formula & space group & method & remark & result \\
\hline
CrPt$_3$Te$_8$ & C2/m & r²SCAN+rVV10 & - & elastic constant C$_{11}$ 40.9 GPa; elastic constant C$_{12}$ 27.0 GPa; elastic constant C$_{13}$ 26.5 GPa; elastic constant C$_{22}$ 136 GPa; elastic constant C$_{23}$ 43.7 GPa; elastic constant C$_{33}$ 135 GPa \\
LaRhIrAs2 & P4/nmm & r2SCAN meta-GGA & - & elastic constant C$_{11}$ 227 GPa; elastic constant C$_{12}$ 98.5 GPa; elastic constant C$_{13}$ 121 GPa; elastic constant C$_{33}$ 232 GPa; elastic constant C$_{44}$ 66.9 GPa; elastic constant C$_{66}$ 49.2 GPa \\
AsLaOZn & R-3m & r2SCAN meta-GGA & - & elastic constant C$_{11}$ 165 GPa; elastic constant C$_{12}$ 60.4 GPa; elastic constant C$_{13}$ 49.8 GPa; elastic constant C$_{33}$ 161 GPa; elastic constant C$_{44}$ 39.7 GPa; elastic constant C$_{14}$ 3.2 GPa \\
double perovskite La$_2$NiO$_6$Ru & - & r²SCAN+U & - & elastic constant C$_{46}$ 1.5 GPa \\
CrPd$_4$ & I4/m & r2SCAN meta-GGA & - & elastic constant C$_{16}$ -20.2 GPa \\
AgBi2SnSe5 & Cmc21 & r²SCAN+rVV10 & - & elastic constant C$_{11}$ 75.1 GPa; elastic constant C$_{12}$ 27.5 GPa; elastic constant C$_{13}$ 23.4 GPa; elastic constant C$_{22}$ 60.8 GPa; elastic constant C$_{23}$ 29.7 GPa; elastic constant C$_{33}$ 46.1 GPa \\
Rb3Mo2Br9 & P63/mmc & r²SCAN+U+rVV10 & - & elastic constant C$_{11}$ 33.1 GPa; elastic constant C$_{12}$ 11.9 GPa; elastic constant C$_{13}$ 7.6 GPa; elastic constant C$_{33}$ 28.4 GPa; elastic constant C$_{44}$ 0.9 GPa \\
Fe$_3$InRh$_4$ & P4/mmm & r2SCAN meta-GGA & - & elastic constant C$_{11}$ 316 GPa; elastic constant C$_{12}$ 108 GPa; elastic constant C$_{13}$ 174 GPa; elastic constant C$_{33}$ 245 GPa; elastic constant C$_{44}$ 103 GPa; elastic constant C$_{66}$ 43.1 GPa \\
IrRhSr$_6$ & Amm2 & r²SCAN+rVV10 & - & elastic constant C$_{11}$ 37.5 GPa; elastic constant C$_{12}$ 18.1 GPa; elastic constant C$_{13}$ 10.9 GPa; elastic constant C$_{22}$ 53.9 GPa; elastic constant C$_{23}$ 17.3 GPa; elastic constant C$_{33}$ 28.4 GPa \\
Sb$_2$Ta$_3$V$_3$ & R32 & r2SCAN meta-GGA & - & elastic constant C$_{11}$ 299 GPa; elastic constant C$_{12}$ 125 GPa; elastic constant C$_{13}$ 142 GPa; elastic constant C$_{33}$ 290 GPa; elastic constant C$_{44}$ 108 GPa; elastic constant C$_{14}$ 30.8 GPa \\
YSc(BO3)2 & R-3 & r2SCAN meta-GGA & - & elastic constant C$_{15}$ -13.2 GPa \\
MgSeF6 & P21/c & r2SCAN meta-GGA & - & elastic constant C$_{46}$ -0.1 GPa \\
O$_8$P$_2$RhSr & C2/m & r2SCAN meta-GGA & - & elastic constant C$_{44}$ 43.8 GPa; elastic constant C$_{55}$ 43.6 GPa; elastic constant C$_{66}$ 39.4 GPa; elastic constant C$_{15}$ -19.2 GPa; elastic constant C$_{25}$ -19.1 GPa; elastic constant C$_{35}$ -14.8 GPa \\
SrAl3(BO3)4 & R32 & r2SCAN meta-GGA & - & elastic constant C$_{11}$ 365 GPa; elastic constant C$_{12}$ 181 GPa; elastic constant C$_{13}$ 97.6 GPa; elastic constant C$_{33}$ 213 GPa; elastic constant C$_{44}$ 70.9 GPa; elastic constant C$_{14}$ 20.1 GPa \\
B$_7$CsLi$_4$Na$_2$O$_{14}$ & P-1 & r2SCAN meta-GGA & - & elastic constant C$_{45}$ -2.9 GPa; elastic constant C$_{46}$ -1.8 GPa; elastic constant C$_{56}$ 0.2 GPa \\
C16H20CaO12P2 & P-1 & r²SCAN+rVV10 & - & elastic constant C$_{24}$ -2.1 GPa; elastic constant C$_{25}$ -1.7 GPa; elastic constant C$_{26}$ 0.0 GPa; elastic constant C$_{34}$ -2.8 GPa; elastic constant C$_{35}$ -14.6 GPa; elastic constant C$_{36}$ 0.5 GPa \\
La2Ir2Zn3 & C2/m & r2SCAN meta-GGA & - & elastic constant C$_{11}$ 131 GPa; elastic constant C$_{12}$ 77.1 GPa; elastic constant C$_{13}$ 71.0 GPa; elastic constant C$_{22}$ 160 GPa; elastic constant C$_{23}$ 93.6 GPa; elastic constant C$_{33}$ 125 GPa \\
SrPtIn & Pnma & r2SCAN meta-GGA & - & elastic constant C$_{44}$ 42.8 GPa; elastic constant C$_{55}$ 26.5 GPa; elastic constant C$_{66}$ 26.8 GPa \\
Bi$_4$Ca$_{12}$N$_3$S & Im-3m & r²SCAN+rVV10 & - & elastic constant C$_{11}$ 113 GPa; elastic constant C$_{12}$ 24.8 GPa; elastic constant C$_{44}$ 40.5 GPa \\
Ga$_5$La$_3$NbO$_{14}$ & C2 & r2SCAN meta-GGA & elastically unstable & elastic constant C$_{46}$ 27.2 GPa \\
C$_3$GdNa$_3$O$_9$ & Ama2 & r2SCAN meta-GGA & - & elastic constant C$_{44}$ 34.7 GPa; elastic constant C$_{55}$ 29.3 GPa; elastic constant C$_{66}$ 28.3 GPa \\
C$_2$NS$_3$Sc$_6$ & C2/m & r2SCAN meta-GGA & - & elastic constant C$_{11}$ 274 GPa; elastic constant C$_{12}$ 75.2 GPa; elastic constant C$_{13}$ 69.6 GPa; elastic constant C$_{22}$ 275 GPa; elastic constant C$_{23}$ 70.0 GPa; elastic constant C$_{33}$ 266 GPa \\
Mg2CdBr6·12H2O & R-3 & r²SCAN+rVV10 & - & elastic constant C$_{11}$ 31.9 GPa; elastic constant C$_{12}$ 20.3 GPa; elastic constant C$_{13}$ 9.7 GPa; elastic constant C$_{33}$ 11.0 GPa; elastic constant C$_{44}$ 3.8 GPa; elastic constant C$_{14}$ 1.3 GPa \\
LaOSb & C2/m & r2SCAN meta-GGA & elastically unstable & elastic constant C$_{11}$ 139 GPa; elastic constant C$_{12}$ 16.0 GPa; elastic constant C$_{13}$ 41.3 GPa; elastic constant C$_{22}$ 139 GPa; elastic constant C$_{23}$ 39.1 GPa; elastic constant C$_{33}$ 122 GPa \\